CdCu2GeS3Se in Cm, monoclinic, neutral cadmium vacancy defect by r2SCAN meta-GGA → vacancy-induced change in total magnetic moment 0.00 Bohr magnetons
C3HfTa2 in Immm, orthorhombic, neutral carbon vacancy defect by r2SCAN meta-GGA → vacancy-induced change in total magnetic moment 0.00 Bohr magnetons
chalcopyrite AgGaSe2 in I-42d, tetragonal, neutral silver vacancy defect by r²SCAN+rVV10 → vacancy-induced change in total magnetic moment 0.00 Bohr magnetons
IrO6W in P21/c, monoclinic, neutral oxygen vacancy defect by r2SCAN meta-GGA → vacancy-induced change in total magnetic moment 0.68 Bohr magnetons
SrAu2Ge2 in I4/mmm, neutral Sr vacancy by r2SCAN meta-GGA → vacancy-induced change in total magnetic moment 0.00 Bohr magnetons
AsPtY in P63/mmc, hexagonal, neutral yttrium vacancy defect by r2SCAN meta-GGA → vacancy-induced change in total magnetic moment 0.00 Bohr magnetons
CuZn2GaS4 in I-42m, neutral Cu vacancy by r²SCAN+rVV10 → vacancy-induced change in total magnetic moment 0.00 Bohr magnetons
Ag2BeSiTe4 in I-4, tetragonal, neutral silver vacancy defect by r²SCAN+rVV10 → vacancy-induced change in total magnetic moment 0.00 Bohr magnetons
CaCu3Pd2 in P6/mmm, hexagonal, neutral calcium vacancy defect by r2SCAN meta-GGA → vacancy-induced change in total magnetic moment 0.00 Bohr magnetons
AlC2V3 in P63/mmc, hexagonal, neutral aluminum vacancy defect by r2SCAN meta-GGA → vacancy-induced change in total magnetic moment 0.00 Bohr magnetons
G-phase Al16Ni7Ti6, neutral titanium vacancy defect by r2SCAN meta-GGA → vacancy-induced change in total magnetic moment 0.00 Bohr magnetons
PtSbSr in P-6m2, hexagonal, neutral antimony vacancy defect by r2SCAN meta-GGA → vacancy-induced change in total magnetic moment 0.00 Bohr magnetons